DFT results

At the PBEsol level, Li2O [Fm-3m] (+1.2% biaxial strain in the (001) plane) shows an energy relative to the unstrained cell of 1.590 meV/atom and a mean in-plane stress, positive in tension of 2.608 GPa.

At the LDA level, zinc-blende gallium mononitride [F4̄3m] (-1.2% (001) biaxial strain) shows an energy relative to the unstrained cell of 2.732 meV/atom and a mean in-plane stress, positive in tension of -3.334 GPa.

According to rigid-ion Morse (force field), Sn₂ZnMgO₆ [R3] (+2.4% (0001) biaxial strain, out-of-plane dimension fixed) has an energy relative to the unstrained cell of 15.41 meV/atom and a mean in-plane stress, positive in tension of 8.553 GPa.

According to PBEsol, rhombohedral double perovskite TaBiBa₂O₆ (+0.8% (101̄0) biaxial strain) (remark: doubtful: the cells may differ in a second way, such as a distortion that only some of them made, so their differences needn't come from the stated change) has an energy relative to the unstrained cell of -0.324 meV/atom and a mean in-plane stress, positive in tension of 0.664 GPa.

According to PBEsol, TaNb3AsP3 [Pmm2] (-0.75% uniaxial strain along [100]) has an energy relative to the unstrained cell of 0.789 meV/atom and a uniaxial stress, positive in tension of -1.909 GPa.

At the PET-MAD-S 1.6 (machine-learned potential) level, Al₂LaGe₂ [P3̄m1] (-0.75% (0001) biaxial strain) shows an energy relative to the unstrained cell of 0.860 meV/atom and a mean in-plane stress, positive in tension of -0.846 GPa.

According to PET-MAD-S 1.6 (machine-learned potential), Cu₂Ni [I4/mmm] (+0.8% (001) biaxial strain) has an energy relative to the unstrained cell of 0.657 meV/atom and a mean in-plane stress, positive in tension of 1.133 GPa.

At the PBEsol level, TiZr₂HfO₈ [C222] (+2.4% (001) biaxial strain) shows an energy relative to the unstrained cell of 8.318 meV/atom and a mean in-plane stress, positive in tension of 4.319 GPa.

At the PET-OMAD-S (machine-learned potential) level, ScGaO₃ [Cm] (under +3.6% shear between [001] and [010]) shows an energy relative to the unstrained cell of 2.779 meV/atom and a shear stress of 2.186 GPa.

According to PET-OMat-S (machine-learned potential), Ag3Cu3Sn2 [Amm2] (+2% biaxial strain in the (010) plane) has an energy relative to the unstrained cell of 4.296 meV/atom and a mean in-plane stress, positive in tension of 2.001 GPa.

At the PET-OMAD-S (machine-learned potential) level, WTaC₂ [Pmm2] (+2% (001) biaxial strain, out-of-plane dimension fixed) shows an energy relative to the unstrained cell of 20.31 meV/atom and a mean in-plane stress, positive in tension of 14.46 GPa.

At the MACE-MPA-0 (machine-learned potential) level, TaZrBa₂O₆ [P4/mmm] (uniaxial [100] strain of +1%) shows an energy relative to the unstrained cell of 1.075 meV/atom and a uniaxial stress, positive in tension of 2.292 GPa.

At the PBEsol level, PtPdRb₄C₄ [C2/m] (under +4.5% shear between [010] and [100]) shows an energy relative to the unstrained cell of 1.586 meV/atom and a shear stress of 0.446 GPa.

At the LDA level, SnPb₄Se₅ [I4/mmm] (under +1.5% shear between [100] and [001]) shows an energy relative to the unstrained cell of 0.336 meV/atom and a shear stress of 0.261 GPa.

According to MACE-MPA-0 (machine-learned potential), Zr₂PbBaO₆ [Pmm2] (under uniaxial strain of +1.6% in the [001] direction, other dimensions fixed) has an energy relative to the unstrained cell of 2.209 meV/atom and a uniaxial stress, positive in tension of 2.691 GPa.

According to PBE+D3, ordered In₀.₅Ga₀.₅P [P3m1] (+0.8% (0001) biaxial strain) has an energy relative to the unstrained cell of 1.372 meV/atom and a mean in-plane stress, positive in tension of 1.165 GPa.

According to PBE+D3(BJ), α-HgI2 [P42/nmc] (-1.2% biaxial strain in the (001) plane) has an energy relative to the unstrained cell of 0.753 meV/atom and a mean in-plane stress, positive in tension of -0.257 GPa.

According to PET-OMat-S (machine-learned potential), ordered Sn₀.₅Ge₀.₁₂₅Si₀.₃₇₅ [Pmm2] (+2.4% (010) biaxial strain) has an energy relative to the unstrained cell of 10.28 meV/atom and a mean in-plane stress, positive in tension of 2.390 GPa.

According to PET-OMat-S+D3(BJ) (machine-learned potential), AlScCu₂O₄ [C2/m] (under uniaxial strain of +1% in the [010] direction, other dimensions fixed) has an energy relative to the unstrained cell of 0.803 meV/atom and a uniaxial stress, positive in tension of 2.236 GPa.

At the CHGNet 0.3.0 (machine-learned potential) level, TiWO₄ [Cmmm] (uniaxial [010] strain of +0.8%) (remark: doubtful: it relaxed to a cell whose proportions differ from the given one's by over 8%) shows an energy relative to the unstrained cell of 0.533 meV/atom and a uniaxial stress, positive in tension of 1.775 GPa.

According to Tersoff (force field), ordered Si₀.₅Ge₀.₅ [P3̄m1] (uniaxial [0001] strain of -1.5%) has an energy relative to the unstrained cell of 2.458 meV/atom and a uniaxial stress, positive in tension of -2.485 GPa.

According to PET-MAD-S 1.6 (machine-learned potential), TaNbN2 [Imm2] (+3% biaxial strain in the (001) plane, other dimensions held) has an energy relative to the unstrained cell of 44.33 meV/atom and a mean in-plane stress, positive in tension of 20.89 GPa.

At the PET-MAD-S 1.6+D3(BJ) (machine-learned potential) level, a sheet of ReWNbS₆ (in-plane uniaxial ε = -0.5%, ⊥ shortest lattice translation) shows an energy relative to the unstrained cell of 0.189 meV/atom and a uniaxial stress, positive in tension of -0.470 N/m.

At the PET-MAD-S 1.6 (machine-learned potential) level, HfTiNb2N4 [Pmm2] (+1.5% biaxial strain in the (001) plane, other dimensions held) shows an energy relative to the unstrained cell of 8.818 meV/atom and a mean in-plane stress, positive in tension of 8.359 GPa.

According to MACE-MPA-0 (machine-learned potential), Al₂ScGaO₆ [R3] (-1.6% (112̄0) biaxial strain) has an energy relative to the unstrained cell of 5.592 meV/atom and a mean in-plane stress, positive in tension of -5.851 GPa.

At the GFN1-xTB (tight binding) level, MnP-type nickel monosilicide [Pnma] (+3% (001) biaxial strain, out-of-plane dimension fixed) (remark: doubtful: it relaxed to a cell whose proportions differ from the given one's by over 8%) shows an energy relative to the unstrained cell of 15.72 meV/atom and a mean in-plane stress, positive in tension of 5.245 GPa.

At the MACE-MPA-0 (machine-learned potential) level, zinc germanium dinitride (ZnGeN₂) [P2₁/c] (-1.5% (001) biaxial strain) shows an energy relative to the unstrained cell of 4.817 meV/atom and a mean in-plane stress, positive in tension of -4.195 GPa.

According to LDA, trigonal Te [P3121] (-2% uniaxial strain along [11-20]) has an energy relative to the unstrained cell of 1.762 meV/atom and a uniaxial stress, positive in tension of -0.802 GPa.

At the r2SCAN level, Ge2SSe3 [C2] (+2.4% biaxial strain in the (001) plane, other dimensions held) shows an energy relative to the unstrained cell of 4.659 meV/atom and a mean in-plane stress, positive in tension of 1.207 GPa.

At the MACE-MPA-0 (machine-learned potential) level, Cu₂AgCo [C2/m] (+2% (001) biaxial strain) shows an energy relative to the unstrained cell of 5.231 meV/atom and a mean in-plane stress, positive in tension of 2.986 GPa.

According to GFN1-xTB (tight binding), SnGeSi₄ [P1̄] (uniaxial [010] strain of -0.5%) has an energy relative to the unstrained cell of 0.201 meV/atom and a uniaxial stress, positive in tension of -0.530 GPa.

According to vdW-DF-C09, SnMgO2 [Imma] (+1% biaxial strain in the (001) plane) has an energy relative to the unstrained cell of 1.901 meV/atom and a mean in-plane stress, positive in tension of 1.904 GPa.